Computed values

1. Mg3HfAu4 [P4/mmm]: DFT (r2SCAN) atomic volume 18 Å^3/atom
2. Sr3MoO6 [C2/m]: DFT (r2SCAN) effective electron mass in the b direction 0.77 m0, electron mass 11° off the c-axis 1.1 m0, m_n* at 11° to the bc-plane normal 3.2 m0
3. Nb6Mn5Fe [Immm]: DFT (r2SCAN) ΔH_f 0.0 eV per atom
4. Zn12Al17 [I-43m]: DFT (r2SCAN) NN Zn–Zn separation 2.56 angstrom, Zn–Al nearest-neighbor distance 2.61 angstrom, NN Al–Al separation 2.78 angstrom
5. Sr2MgPt4Ge3 [P-4m2]: DFT (r2SCAN) ε_2 at 3 eV excluding the intraband (Drude) term 8.1, ε_2 at 5 eV excluding the intraband (Drude) term 5.5
6. KCu2(SO4)2(OH)·H2O [Cm]: DFT (r2SCAN) net magnetic moment μ 0.0 μB per atom
7. Au5Ge2Sb2 [C2/m]: DFT (r2SCAN) ε_2 at 0.5 eV excluding the intraband (Drude) term 77, ε_2 at 0.75 eV excluding the intraband (Drude) term 57, ε_2 at 1 eV excluding the intraband (Drude) term 38, ε_2 at 1.25 eV excluding the intraband (Drude) term 33, ε_2 at 1.5 eV excluding the intraband (Drude) term 27, ε_2 at 2 eV excluding the intraband (Drude) term 22
8. Rb2NaSnOF5 [I4mm]: DFT (r2SCAN) ΔH_f -2.8 eV per atom
9. rock-salt neptunium monoantimonide: r²SCAN+rVV10 magnitude of the Np spin magnetic moment with spin-orbit coupling 3.61 Bohr magnetons, net spin moment with SOC 3.82 μB per formula unit
10. Ba2CrO4 [Pnma]: r²SCAN+U shifted to the HSE06 gap direct absorption edge (α = 1 μm⁻¹) 3.52 eV, calculated onset–gap separation (E_onset − E_gap) 0.25 eV, direct absorption edge (α = 10 μm⁻¹) 3.74 eV, optical absorption coefficient for vertical transitions at a wavelength of 589 nm 0.00 per μm, ideal solar conversion efficiency of a 0.5 micron thick PV cell without phonon-assisted absorption 1.4 %
11. LaNiAl4Ge2 [R-3m]: DFT (r2SCAN) n(La 5d) per atom summed over filled states 2.0, mean energy of the filled lanthanum 5d states measured from the Fermi level -2.55 eV, n(La 4f) per atom summed over filled states 0.2, mean energy of the filled lanthanum 4f states measured from the Fermi level -1.52 eV, n(Ni 3d) per atom summed over filled states 8.9, mean energy of the filled nickel 3d states measured from the Fermi level -2.36 eV
12. C11H14BrNO2 [P-1]: r²SCAN+rVV10 effective mass of electrons at an angle of 10° to [1−10] 9.9 m0, effective mass of electrons at an angle of 21° to [110] 36 m0